Compound, Space group, System, Theory, Remark, Result
(101) surface of α-cristobalite SiO2 bearing 2.4 trimethylsiloxy and 2.4 OH groups per square nanometer, -, "surface O atom (bonded to H and Si, and to Ta of the adsorbate; 3.4 Å below the adsorbate-free surface's top heavy atom) beside intact adsorbed TaF5, coverage 0.61 per nm²", r2SCAN on r2SCAN+rVV10 geometries, one of several forms of this termination, "Bader charge on O in the ground state -1.46 e; Bader charge on core-ionised O, counting the hole's positive charge -0.90 e"
amorphous oxide of In and Zn in the atomic ratio 2:1, -, "Zn atom (bonded to 4 O; 3.85 Å from the defect) at interstitial H (charge -1; as a hydroxyl; nearest metals Zn at 2.5 Å, In at 2.5 Å, Zn at 2.5 Å, In at 2.9 Å and Zn at 3.1 Å)", r²SCAN, "not checked against measurements; a learned potential made the glass; it may ionize in a larger cell; metals trap two of the electrons, and in HSE06 such forms are almost never as stable as charge +1; without the cell's charged background, about 0.2 eV higher per unit of positive charge; with the core hole its sign may differ", "Zn 1s BE shift (initial state only) vs. mean Zn BE of the defect-free film 0.47 eV; initial-state contribution to the Zn 1s binding energy shift, referenced to the same atom with no defect present 0.06 eV"
low-density amorphous InGaZnO4 (4.75 g/cm³), -, "In atom (neighbours O at 2.06, 2.06, 2.10, 2.16 and 2.35 Å; nearest metal Ga at 3.17 Å; 6.18 Å from the defect) at an O vacancy (charge +1; the missing O was bonded to 1 In, 1 Ga and 2 Zn; nearest metals Ga at 2.0 Å, In at 2.1 Å, Zn at 2.7 Å, Zn at 2.8 Å and In at 3.3 Å)", LAK on r2SCAN geometries, a learned potential made the glass; this form is never the stable one in HSE06, integrated s spin density within the atom's PAW sphere 0.003 electrons; p component of the local spin magnetization in the PAW sphere 0.002 electrons; atomic d spin population ρd within the PAW radius 0.001 electrons
bare rutile SnO2(110), -, "ordered monolayer of the alcohol C18H38O (R-OH → RO* + H*, R = octadecyl, H* on a surface anion), 2.33 molecules per nm², 1 per cell", optB88-vdW on rev-vdW-DF2 geometries, not checked against measurements; sensitive to the slab's thickness, "per-molecule reaction energy ΔEr (from the uncoated surface and gaseous reactant, ΔEr < 0 favorable) -3.94 eV"
ordered Hf0.5Zr0.5O2, No. 2, "rhenium substituting for hafnium (Re_Hf), an ordered alloy, with the pure elements as reservoirs", HSE06, a hybrid suits this metal reservoir poorly; not checked against measurements, defect formation energy at mid-gap 7.49 eV; preferred defect charge q with the electron chemical potential at mid-gap 1 e; defect formation energy at the valence band maximum (q = +3) 1.47 eV; defect formation energy at the valence band maximum (q = +2) 2.84 eV; defect formation energy at the valence band maximum (q = +1) 4.76 eV; defect formation energy at the valence band maximum (q = 0) 7.73 eV
chlorine-terminated germanium (111) surface with one Cl on each topmost atom, -, "recoil ejection of GeCl from the surface, kick along the outward normal to the group GeCl as a whole, which has 3 Ge-Ge bonds to the surface and whose Ge lies 2.16 Å below the highest atom, 1.25 nm² cell at 0 K", r²SCAN, this method missed its lab check on differences between elements' cohesive energies, neutral GeCl removal energy at frozen geometry 4.76 eV
clean Ir(111) surface, -, "surface Ir atom (bonded to 9 Ir, and to C and Al of the adsorbate; 0.2 Å above the adsorbate-free surface's top heavy atom) beside the adsorbed product of the step AlHMe2 → AlMe2* + H*, coverage 0.98 per nm²", RPBE ΔSCF on r2SCAN+rVV10 geometries, "its lab check passed, but had no case like this; the product may have lower forms", "binding energy of the Ir 4f7/2 photoemission line (zero at the Fermi level, calibrated using one measured line) 60.57 eV; ΔBE(Ir 4f7/2) vs. the substrate peak -0.24 eV"
otherwise clean Si(111)-(2×2) with adatoms, -, "reaction F* + H* → HF(g) (recombinative desorption) at an adatom and the nearest rest atom (Ge-F and Ge-H), 1.54 nm² cell", HSE06-D3(BJ)//r2SCAN+rVV10, r2SCAN+rVV10 missed its lab check on barriers, activation energy 1.83 eV; reverse activation energy from the adsorbed products 0.56 eV
GaN(0001) with 0.75 ML Cl (relative to top-layer Ga), -, "reaction Ga(Me2amd)* + Cl* + H(Me2amd)(g) → Ga(Me2amd)2* + HCl(g) (Me2amd = N,N'-dimethylacetamidinate) at a top Ga atom (originally bonded to 3 N and 2 Cl), 1.05 nm² cell", HSE06-D3(BJ)//r2SCAN+rVV10, not checked against measurements; a state may be metastable; the polar slab has an unscreened field, ΔE_uptake of the ligand 3.14 eV
amorphous 1:3:6 indium-gallium-zinc oxide, -, "O atom (bonded to 1 Ga and 2 Zn at 1.85 to 1.96 Å), defect-free, quenched sample 5", r2SCAN with semicore states, such values missed their lab check; a learned potential made the glass, NQCC C_Q for ¹⁷O 4.78 MHz
W(110) with a 0.5 ML p(2×1) O overlayer in threefold hollow sites, -, "reaction ZnEt2 → ZnEt* + Et* (dissociative adsorption), 1.13 nm² cell", r2SCAN+rVV10, this method missed its lab check on barriers; no saddle was found; the barrier from the intact adsorbed state is unknown, energy barrier measured from the start of the path 0.00 eV
"pyridine adsorbed on hydroxylated tetragonal SrTiO3(001), SrO-ended, with 3.3 OH that bridge two Sr and 3.3 lattice OH per nm²", -, "coverage 0.83 per nm², intact", r2SCAN+rVV10, "the real surface's reconstruction is left out; the surface is metastable, as it has a lower form", adsorbate net charge from Bader analysis -0.02 e; change in vacuum level on adsorption -0.58 eV
amorphous 2:1:2 indium-gallium-zinc oxide, -, O atom (of those within 4 Å) whose 1s level changes most at an O vacancy holding one H (charge -1; with two electrons trapped on metals), r2SCAN ΔSCF, not checked against measurements; a learned potential made the glass; most sites may ionize in a larger cell; some sites aren't minima in HSE06; some sites include a lasting rearrangement of the glass; most sites are probably less stable than at charge +1, 1-sigma scatter of the oxygen 1s core-electron binding energy shift (ΔCEBE) across 25 sites 0.56 eV
isolated Au adatom at the A-type step (square microfacet) of Ru(0001), -, -, transition-state theory on r2SCAN+rVV10 with PBEsol's prefactor, this method missed its lab check on barriers; the slab's magnetism may be an artefact, per-path rate constant for interlayer hopping down the step at 25 °C 8.5e+06 s⁻¹; per-path rate constant for interlayer hopping down the step at 100 °C 9.3e+07 s⁻¹; per-path rate constant for interlayer hopping down the step at 250 °C 1.4e+09 s⁻¹; per-path rate constant for interlayer hopping down the step at 400 °C 6.3e+09 s⁻¹
Mg at the coincidence interface of Ru(0001) with N-terminated wurtzite AlN(000-1), -, "substituting on the most open Ru site, one solute atom per 0.76 nm², matched at 4:3 surface cells, rotated by 30°, AlN strained by 0.5% and 0.5%", r²SCAN, "not checked against measurements; an idealized interface, with no sites tried inside the AlN", "dopant or impurity segregation energy, bulk Ru substitutional site as zero (negative if trapped) -1.82 eV"
amorphous 2:1:1 indium-gallium-zinc oxide, -, hydroxyl's O at an O vacancy holding two H (charge +2), LAK ΔSCF on r2SCAN geometries, "a learned potential made the glass; without the cell's charged background, about 0.2 eV higher per unit of positive charge; some sites include a lasting rearrangement of the glass", "mean O 1s core-level binding-energy shift over 8 sites (relative to the O mean in the defect-free film) 1.83 eV; O 1s core-level binding energy shift relative to the O average in the defect-free film (minimum over 8 sites) 1.33 eV; highest O 1s core-level shift among 8 sites, relative to the mean O 1s binding energy of the defect-free film 2.27 eV"
amorphous Ga-Zn oxide (Ga:Zn = 5:1), -, "Ga atom (with a share of the trapped electrons; neighbours O at 1.89, 1.90 and 1.93 Å; nearest metal Ga at 2.63 Å; 1.65 Å from the defect) at an O vacancy (charge 0; the missing O was bonded to 3 Ga; nearest metals Ga at 1.6 Å, Ga at 1.7 Å, Ga at 2.3 Å, Ga at 3.2 Å and Ga at 3.3 Å)", HSE06 on r2SCAN geometries, such values missed their lab check; a learned potential made the glass; includes a lasting rearrangement of the glass, NQCC C_Q for Ga-71 -19.7 MHz; EFG tensor asymmetry 0.42
"hydrogenated amorphous silicon carbide (a-SiC:H, 42 at.% H, Si40C44H60 cell)", -, "reaction Si-CH3 + H2S → Si-SH + CH4 of one molecule with one Si-CH3 bond, at one 1.89 Å bond picked for a low product, with the attacked Si bonded to 4 C, and the leaving C to 3 H and 1 Si at angles of 104°, 109° and 122° to the bond, in the product", r2SCAN+rVV10, the glass is a bond-switching model, Si(attacked)–S(molecule) distance 2.19 Å
"atomic N adsorbed on AlN(10-10), with one OH on each top Al and one H on each top N", -, coverage 1.08 per nm², r2SCAN+rVV10, "not checked against measurements; the surface is metastable, as it has a lower form; a bond of the surface opens", "adsorption energy, negative when adsorption is favourable -1.73 eV; adsorption energy with respect to 1/2 N2(g) 3.06 eV"
zircon (ZrSiO4), -, "fluorine–nitrogen complex (F_O–N_O), charge +1, spin 1/2, about Cs symmetry, nucleus: O with 1 Si at 1.63 Å and 2 Zr at 2.12 to 2.30 Å, 2.78 Å from the atom with the most spin, mean of 2 alike", DD-PBE0 on HSE06 geometries, -, Fermi contact hyperfine coupling a_iso of ¹⁷O -10.2 MHz; anisotropic part b of the ¹⁷O hyperfine interaction (A∥ = a_iso + 2b) -4.43 MHz; ¹⁷O nuclear quadrupole coupling e²Qq/h -2.72 MHz; N↑ − N↓ in the atom's Voronoi cell 0.025 electrons
O_i near SiO2/4H-SiC on the polar (0001) and (0001̄) faces (model 3), -, "5.6 Å into the 4H-SiC from interface 1, the Si face, (0001), of 4H-SiC against SiO2, bonded to 1 C + 2 Si at charge +2, bonded to 4 Si at charge -2", TASK, one site in one model; a charge may be bound only by the small cell; its depth differs with its charge; the same calculation in HSE06 missed its lab check, "effective electron correlation energy, U_eff, of the defect in charge state 0 3.30 eV; effective electron correlation energy, U_eff, of the defect in charge state -1 -2.32 eV"
HfO2 (polar orthorhombic Pca2₁) doped with Ba on 6.25% of the cation sublattice and charge-balanced by vacancies on 3.12% of O sites, -, "clamped to the polar phase's (001) plane at +2% biaxial strain, in its own lowest orientation, one quasi-random Hf30Ba2O62 cell", HSE06 on r2SCAN+rVV10 geometries, not checked against measurements, "highest occupied level relative to that of the polar Pca2_1 film, aligned at the anions -0.02 eV; conduction band minimum relative to that of the polar Pca21 film (aligned at the anions) 0.11 eV"
Mo2N, No. 141, "free-standing 1.12 nm thick (101) film, 18 atomic layers, both faces Mo-terminated and cut 0.94 Å above the next Mo/N layer", r²SCAN, this method missed its lab check on elements' work functions, work function Φ 3.93 eV
"Si3H8 on the Si-terminated RhSi(011) surface (MnP type, axes b < a < c) with a precoverage of 7.6 Cl per nm²", -, 1.58 nm² cell, rev-vdW-DF2, an adsorbed state may be short-lived, length of the longest Si-H bond within the adsorbed species 1.50 Å; intra-adsorbate Si–Si bond length 2.35 Å
gas-phase ligand exchange ScCp3 + AlCl3 → ScCp2Cl + AlCpCl2, -, -, collision theory for hard spheres 5 Å across, "not checked against measurements; no saddle was found, and the real rate may be far lower", base-10 logarithm of an upper limit to the limiting high-pressure rate constant k∞ in cm³ molecule⁻¹ s⁻¹ at 100 °C -9.6; base-10 logarithm of an upper limit to the limiting high-pressure rate constant k∞ in cm³ molecule⁻¹ s⁻¹ at 200 °C -9.6; base-10 logarithm of an upper limit to the limiting high-pressure rate constant k∞ in cm³ molecule⁻¹ s⁻¹ at 300 °C -9.5; base-10 logarithm of an upper limit to the limiting high-pressure rate constant k∞ in cm³ molecule⁻¹ s⁻¹ at 400 °C -9.5
the reactant complex of the gas-phase abstraction Ir(acac)(cod) + CH3 → Ir(CH3C(O)CHC(CH2)O)(cod) + CH4, -, "doublet; acac: acetylacetonate, cod: 1,5-cyclooctadiene", PBE0-D3(BJ)//ωB97X-D3(BJ), not checked against measurements, "H(298 K) − ΣH(free reactants, 298 K) -72.2 kJ/mol"
"thermal ALD of MoSi2 on Mo/Si-terminated tetragonal MoSi2(110) from Mo((CH3)3CN)2(N(CH3)2)2, then SiH3Cl", -, "doses: 10 Pa for 2 s then 100 Pa for 10 s, with 5 s purges", a mean-field microkinetic model on RPBE//rev-vdW-DF2 (worse than guessing on published processes), "this model missed its lab check; growth from the precursor alone may be false; the model has no sink for the precursor's carbon, so any that stays limits growth; saturation is unsure, as dense layers rebuild the surface; no growth of MoSi2; that may be false, as this functional puts deposition too far uphill", net Mo growth per cycle at 100 °C 0.00 atoms/nm²; net Si growth per cycle at 100 °C 0.00 atoms/nm²; net Mo growth per cycle at 200 °C 0.00 atoms/nm²; net Si growth per cycle at 200 °C 0.00 atoms/nm²; net Mo growth per cycle at 300 °C 0.00 atoms/nm²; net Si growth per cycle at 300 °C 0.00 atoms/nm²
vacuum-separated ZrO2 (111) slab containing 5 cation planes and constructed from the non-centrosymmetric orthorhombic structure (space group Pca2_1), -, "polar axis c, with 1 HCl taken up on each face per 46 Å² cell", one-shot HSE06 on r2SCAN+rVV10 orbitals and geometries, not checked against measurements; it may have no barrier to the lower form; sensitive to the arrangement of H; only metastable; the k-mesh can miss a band edge, "electron affinity E_vac − EC (bulk EC, surface with positive bound polarization charge) 2.68 eV"
nitrogen vacancy near the SiO2/GaN(1-100) interface, -, "3.3 Å into the GaN from interface 1, total charge +1, reaction: the N vacancy + H2 → 2 H on its cations", r²SCAN, one path at one site in one model; not checked against measurements, forward activation energy 0.13 eV; backward barrier 1.14 eV; reaction energy -1.00 eV
ZrN, No. 225, "diffusion of interstitial phosphorus, at rest P takes a site of N and pushes that atom out", r2SCAN+rVV10 on rescaled r2SCAN geometries, "not checked against measurements; the small cell strains the saddle, raising its energy", classical energy barrier to three-dimensional migration (no ZPE) 2.96 eV; migration energy Em for three-dimensional diffusion including r2SCAN ZPE 2.93 eV
2H-MoSe2, P63/mmc, Sc on Mo's site, r2SCAN+rVV10, -, "net atomic charge of Sc from Bader analysis, defect charge state -2 1.59 e; net atomic charge of Sc from Bader analysis, defect charge state -3 1.58 e"
bilayer of a-Al2O3 on top of a-In3GaZn2O8, -, Al atom (bonded to 5 O at 1.80 to 2.01 Å; 3.2 Å from the defect's centre; 1.8 Å into the amorphous Al2O3 from the interface) at an O vacancy (charge +2; 2.1 Å into the amorphous Al2O3 from the interface) in a stack, PBEsol ΔSCF on HSE06 geometries, atoms' shifts narrowly missed their lab check; one small model of the interface; includes a wider rearrangement of the stack; atoms move off their sites; the frozen core made Al's shifts 12% off in test molecules, EB − ⟨EB⟩ for Al 2p (average taken inside the amorphous Al2O3 without the defect) 0.60 eV; ΔE_init(Al 2p) relative to the mean binding energy inside defect-free a-Al2O3 0.72 eV; final-state shift ΔEFS(Al 2p) vs. the mean line inside a-Al2O3 without the defect -0.12 eV